Simulation summary

hydroxylated (-111) surface of monoclinic HfO2 with 2.3 terminal OH/nm² and 2.3 bridging OH/nm², band of the Hf-F stretch of F bonded to Hf and Mo (3 modes per cell) at the reacting site after the step O-H* + MoF6 → O-MoF5* + HF, cell area 1.3 nm²
functional: rev-vdW-DF2
remark: not checked against measurements; other bonds also changed, which the equation doesn't show; the product may have lower forms; less sure, as it couples to atoms that were held
infrared intensity (per cell, field normal to the surface): 7.1 km/mol

gas-phase dissociative ionization e⁻ + LaCl2(SMe) → LaCl2 + SMe⁺ (rearranged) + 2 e⁻
functional: ωB97M-V//ωB97X-D3(BJ)
remark: not checked against measurements
thermochemical threshold energy at 0 K: 11.65 eV

H2SO5-induced oxidation in water of the Ge–Si linkage in a Ge(SiH3)2(OH)–SiH3 cluster representing SiGe, extra explicit H2O: 3, etchant: 1 M and preassociated, oxidation: single-step
functional: PBE0-D3(BJ)/SMD//B3LYP-D4
remark: this method missed its lab check
Gibbs energy of the reactant complex relative to the separated reactants (25 °C): 8.7 kJ/mol
Gibbs energy of the transition state relative to the separated reactants (Ge-O forms, Si-O forms, Ge-Si breaks, O-O breaks and 2 H transfers, 25 °C): 67.5 kJ/mol
Gibbs energy of the product complex relative to the separated reactants (25 °C): -424.4 kJ/mol

slab of GaN(0001) passivated with NH2 on ¾ of its uppermost Ga atoms and NH3 on the remaining ¼, after one-for-one replacement of NH2 by Cl to a coverage of 1.0 Cl/nm², 1.05 nm² surface cell
functional: HSE06//r²SCAN+rVV10
remark: the polar slab has an unscreened field
shift of the vacuum level from the unmodified surface (against the potential deep in the slab): 0.32 eV

bare rutile TiO2(110), ordered monolayer of the carboxylic acid C7H6O2 (R-COOH → RCOO* + H*, R = phenyl, H* on a surface anion), 5.23 molecules per nm², 2 per cell
functional: optB88-vdW on rev-vdW-DF2 geometries
remark: not checked against measurements; sensitive to the slab's thickness; not every molecule is bonded to the surface; protons moved, so the layer isn't quite the equation's product
reaction energy per molecule (from the uncoated surface and the gas, negative if favourable): -1.88 eV

o-Hf0.5Zr0.5O2 (Pbcn), Hf16Zr16O64 SQS supercell, one configuration, matched to the polar phase's (011) plane at +2% biaxial strain, own lowest-energy orientation
functional: HSE06 on r²SCAN+rVV10 geometries
remark: not checked against measurements
calculated band gap: 6.1 eV

reaction NiH(tmeda)Cl* → Ni(tmeda)Cl* + H* on Ni(111), tmeda: tetramethylethylenediamine
functional: harmonic transition-state theory on r²SCAN+rVV10//rev-vdW-DF2
remark: the same calculation in rev-vdW-DF2 missed its lab check on barriers
log10 of the forward rate constant in s⁻¹ (200 °C): 10.7
log10 of the forward rate constant in s⁻¹ (300 °C): 11.1
log10 of the forward rate constant in s⁻¹ (400 °C): 11.4
log10 of the backward rate constant in s⁻¹ (300 °C, per site at unit coverages): 11.3

reaction Ru(tmm)(CO)3* → Ru(CO)3* + tmm* on Al-terminated RuAl(100) precovered with 5.0 C2H5 per nm², 1.61 nm² cell, tmm: trimethylenemethane
functional: RPBE//rev-vdW-DF2
remark: DFT didn't follow the whole path
energy of the transition state relative to the gas-phase reactant: 4.20 eV

amorphous In-Zn-O with In:Zn = 5:1, O atom (neighbours In at 2.22 Å (which has 6 O), In at 2.22 Å (5 O), In at 2.25 Å (6 O), In at 2.29 Å (5 O); 2.43 Å from the defect) at an O vacancy (charge +2; the missing O was bonded to 3 In; nearest metals In at 2.3 Å, In at 2.4 Å, In at 2.4 Å, In at 3.2 Å and In at 3.5 Å)
functional: r²SCAN with half a core hole
remark: such values missed their lab check; a learned potential made the glass
shift of the onset of the O K-edge absorption (relative to the same atom without the defect): 0.06 eV
shift of the centroid of the O K-edge absorption (relative to the same atom without the defect): 0.04 eV

wurtzite AlN with Zn on 8.33% of the cation sites and Zr on 8.33% of the cation sites, (0001) film at 0% biaxial strain, one quasi-random Al40Zn4Zr4N48 cell, uniform polarization reversal through the layered hexagonal structure
functional: r²SCAN+rVV10
remark: not checked against measurements
switching barrier: 358.0 meV per formula unit
energy of the reversed state relative to the start, with the dopants left in place: 1.0 meV per formula unit
spontaneous polarization (half the charge switched along c): 125.2 μC/cm²

Ni3Al (Pm-3m), L12 structure, in tension along [111], other stresses relaxed
functional: GGA-PBEsol
remark: past the first instability in PBEsol
distance between the Ni-Ni neighbours that the load stretches most (at 12.5% tensile strain): 2.688 Å
distance between the Ni-Ni neighbours that the load stretches most (at 15% tensile strain): 2.730 Å
distance between the Ni-Ni neighbours that the load stretches most (at 17.5% tensile strain): 2.772 Å
distance between the Ni-Ni neighbours that the load stretches most (at 20% tensile strain): 2.814 Å
distance between the Ni-Ni neighbours that the load stretches most (at 22.5% tensile strain): 2.857 Å
distance between the Ni-Ni neighbours that the load stretches most (at 25% tensile strain): 2.901 Å

W(110)-(2×1) with 0.5 ML of O in threefold hollow sites, O atom (in ClMoO2; bonded to Mo, and to 3 W of the surface) of reacted MoO2Cl2 (split into ClMoO2 (on W) and Cl (on W)), at a coverage of 0.88/nm²
functional: r²SCAN ΔSCF on r²SCAN+rVV10 geometries
remark: its lab check passed, but had no case like this; other products may be lower
core-level O 1s binding energy (from the Fermi level, calibrated to one measured line): 530.72 eV

V_N carrying 2 extra H atoms near the Si2N2O/Si(001) heterointerface, 0.2 Å from interface 1 on the Si side
functional: HSE
remark: one site in one model; the defect moves or rebonds away from this site; the passivant doesn't stay bonded at the defect; not checked against measurements
binding energy (positive if bound) relative to 2 separate atoms of interstitial H 4.5 Å into the amorphous Si2N2O (Fermi level at the VBM of Si): -2.05 eV
binding energy (positive if bound) relative to 2 separate atoms of interstitial H 4.5 Å into the amorphous Si2N2O (Fermi level at mid-gap of Si): -0.92 eV

hydroxylated monoclinic ZrO2(001), with 7.5 bridging OH per nm², after replacing 1.9 OH per nm² by Cl, reaction OH(surface) + HCl(g) → Cl(surface) + H2O(g), 1.07 nm² cell
functional: HSE06//r²SCAN+rVV10
remark: not checked against measurements
mean reaction energy (from zero up to this coverage): 0.00 eV
mean reaction energy (from 0.9 per nm² up to this coverage): 0.01 eV

Ge(100)-(2×1), with one H on each dimer atom, recoil ejection of H from the surface, kick 50° from the outward normal at a random open azimuth to the H atom, which has 1 H-Ge bond to the surface and is outermost, 1.28 nm² cell at 0 K
functional: r²SCAN
length of its H-Ge bond to the surface (before the kick): 1.55 Å
Bader charge of the kicked H (before the kick): -0.28 e

rutile tin(IV) oxide, Nb_Sn-In_Sn, charge +1, spin 1/2, about Cs symmetry, nucleus: O with 2 Sn at 2.16 to 2.18 Å and 1 In at 2.28 Å, with the most spin
functional: HSE
principal ¹⁷O hyperfine value (smallest in size): 78.6 MHz
principal ¹⁷O hyperfine value (middle in size): 79.8 MHz
principal ¹⁷O hyperfine value (largest in size): -314 MHz
core-polarization part of the isotropic ¹⁷O hyperfine coupling: 113 MHz